Q: What does r2SCAN with a full core hole give for an O atom (neighbours Ga at 1.86 Å (which has 4 O), Ga at 1.88 Å (4 O), Zn at 2.08 Å (4 O)) in amorphous oxide with a metal composition of In:Ga:Zn = 1:2:1 (defect-free, quenched sample 5, rearranged to a lower form, 1 eV broadening, energy scale calibrated to ZnO's measured peak) (remark: such values missed their lab check; a learned potential made the glass)?
A: The onset of the O K-edge absorption (where the cross-section reaches 0.25 Mb) is 532.27 eV, the centroid of the O K-edge absorption (over 528 to 548 eV) is 538.48 eV, the peak energy of the O K-edge absorption (1st of 3 peaks) is 534.7 eV, the peak energy of the O K-edge absorption (2nd of 3 peaks) is 538.4 eV and the peak energy of the O K-edge absorption (3rd of 3 peaks) is 545.5 eV.